slab model of the orthorhombic Pca21 ZrO2 (101) surface (free-standing, 8 cation layers), polar axis along c, 1 O replaced by NH on each surface per 37 Å² cell by r²SCAN+rVV10 (remark: not checked against measurements; it may have no barrier to the lower form; only metastable) → Δd_7,8/d_bulk (cation layers counted from the positive-polarization face) -10.6 %
t-HfO2 (100) slab in vacuum (P42/nmc, 12 cation layers), indices based on a 3.6 × 3.6 × 5.2 Å unit cell, bare surfaces by r²SCAN+rVV10 (remark: this method missed its lab check; it may have no barrier to the lower form; only metastable) → cation interlayer relaxation Δd_7,8 vs. bulk (counted from the higher-E_vac surface) -10.2 %, cation interlayer relaxation Δd_8,9 vs. bulk (counted from the higher-E_vac surface) 17.8 %, cation interlayer relaxation Δd_9,10 vs. bulk (counted from the higher-E_vac surface) -20.4 %, cation interlayer relaxation Δd_10,11 vs. bulk (counted from the higher-E_vac surface) 34.9 %, cation interlayer relaxation Δd_11,12 vs. bulk (counted from the higher-E_vac surface) -33.5 %
slab model of the orthorhombic Pca21 Hf0.5Zr0.5O2 (101) surface (free-standing, 12 cation layers), polar axis: c, ordering: alternate Hf/Zr planes, supercell: 1×2, O²⁻ transferred from negative to positive face: 1 per 74 Å² by r²SCAN+rVV10 (remark: not checked against measurements) → Δd_7,8/d_bulk (cation layers counted from the positive-polarization face) -0.4 %, Δd_8,9/d_bulk (cation layers counted from the positive-polarization face) 0.3 %, Δd_9,10/d_bulk (cation layers counted from the positive-polarization face) -0.5 %, Δd_10,11/d_bulk (cation layers counted from the positive-polarization face) 3.5 %, Δd_11,12/d_bulk (cation layers counted from the positive-polarization face) -8.2 %